Simulation summary

Within r²SCAN molecular dynamics, the recoil ejection of HfBr from the surface of initially bare monoclinic HfO2(-111), then modified (added HBr: 0.8 per nm²) (kick along the outward normal to the group HfBr as a whole with ligands that it shared with its neighbours, which has 6 Hf-O and 2 Br-Hf bonds to the surface and whose Hf lies 2.03 Å below the highest atom, 1.31 nm² cell at 0 K, one trajectory after a recoil of 22.89 eV, the departing fragment being the kicked atoms with any ligands that hung on them, less any that have broken away) is found to have a restoring force on the departing fragment at 13.3 fs of 6.27 eV/Å, a restoring force on the departing fragment at 26.8 fs of 6.30 eV/Å, a restoring force on the departing fragment at 40.3 fs of 5.61 eV/Å, a restoring force on the departing fragment at 56.8 fs of 4.90 eV/Å, a restoring force on the departing fragment at 74.8 fs of 6.22 eV/Å and a restoring force on the departing fragment at 94.3 fs of 0.64 eV/Å.